With GFN1-xTB (tight binding), we obtain for C8Ge3Sn (P3m1, trigonal) (remark: without LO-TO splitting) a highest Γ-point phonon frequency of 1167 cm-1.
Calculations on Pb3S2Se (P-3m1, trigonal) with PBEsol (remark: without LO-TO splitting) yield a highest Γ-point phonon frequency of 228 cm-1.
With HSE06, we obtain for Ag2S4SnZn (Pc, monoclinic) (+0.75% (001) biaxial strain) (remark: without LO-TO splitting) a highest Γ-point phonon frequency of 356 cm-1.
With HSE06, we obtain for Hf2RuN (Immm) (remark: without LO-TO splitting) a highest Γ-point phonon frequency of 718 cm-1.
Calculations on 3R-NbSe2 with BEEF-vdW (remark: without LO-TO splitting) yield a highest Γ-point phonon frequency of 273 cm-1.
With LDA, we obtain for GaNZr2 (R-3m, rhombohedral) (remark: without LO-TO splitting) a highest Γ-point phonon frequency of 539 cm-1.
Calculations on BaCuAl2 (R-3m) with PET-OMat-S (machine-learned potential) (remark: without LO-TO splitting) yield a highest Γ-point phonon frequency of 320 cm-1.
Calculations on Ru2O5 (C2/m) with r²SCAN (remark: without LO-TO splitting) yield a highest Γ-point phonon frequency of 785 cm-1.
With PBEsol, we obtain for Ba2LaO6Zr (C2/m, monoclinic) (ε_[010] = -1.6%, uniaxial) (remark: without LO-TO splitting) a highest Γ-point phonon frequency of 677 cm-1.
Calculations on AlGaY (P-6m2, hexagonal) with PBEsol (remark: doubtful: it relaxed to a cell whose proportions differ from the given one's by over 8%; without LO-TO splitting) yield a highest Γ-point phonon frequency of 329 cm-1.
With r²SCAN, we obtain for AlInN2 (R3m, rhombohedral) (+1.6% (10-10) biaxial strain) (remark: without LO-TO splitting) a highest Γ-point phonon frequency of 707 cm-1.
Calculations on LaSe2 (Immm) (+0.75% biaxial strain in the (010) plane) with PBEsol (remark: without LO-TO splitting) yield a highest Γ-point phonon frequency of 278 cm-1.
Calculations on Ge2TaW (Pm, monoclinic) with PBEsol (remark: without LO-TO splitting) yield a highest Γ-point phonon frequency of 269 cm-1.
With r2SCAN+D4, we obtain for C2CuNa (P4/mmm, tetragonal) (ε_[100] = -1%, uniaxial) (remark: without LO-TO splitting) a highest Γ-point phonon frequency of 2005 cm-1.
Calculations on Nb4ScTa3 (P4/mmm, tetragonal) with PBEsol (remark: without LO-TO splitting) yield a highest Γ-point phonon frequency of 222 cm-1.
With HSE06, we obtain for P3SbY4 (Cmmm, orthorhombic) (using the Y4As3Sb cell parameters) (remark: without LO-TO splitting) a highest Γ-point phonon frequency of 276 cm-1.
Calculations on Al6CoGe2 (P-62m, hexagonal) with SevenNet-0 (machine-learned potential) (remark: without LO-TO splitting) yield a highest Γ-point phonon frequency of 293 cm-1.
With PBEsol, we obtain for LiO2Y (R-3m, rhombohedral) (remark: without LO-TO splitting) a highest Γ-point phonon frequency of 796 cm-1.
Calculations on As2S6Ti (R3, rhombohedral) (+0.75% (0001) biaxial strain) with rVV10 (remark: without LO-TO splitting) yield a highest Γ-point phonon frequency of 366 cm-1.
With HISS, we obtain for Sr2Mg3O5 (Immm) (+1.6% uniaxial strain along [001], other dimensions held) (remark: without LO-TO splitting) a highest Γ-point phonon frequency of 604 cm-1.
Calculations on AgAuZn2Zr2 (P-6m2, hexagonal) with SOGGA (remark: without LO-TO splitting) yield a highest Γ-point phonon frequency of 235 cm-1.
Calculations on Br2Se2Zr (C2/m, monoclinic) with HSE06+D3 (remark: without LO-TO splitting) yield a highest Γ-point phonon frequency of 334 cm-1.
Calculations on I3In2Na (Immm, orthorhombic) (-3% (010) biaxial strain) with LDA (remark: without LO-TO splitting) yield a highest Γ-point phonon frequency of 172 cm-1.
Calculations on hcp Ru (ε_[1-100] = -2%, uniaxial) with EAM (force field) (remark: without LO-TO splitting) yield a highest Γ-point phonon frequency of 321 cm-1.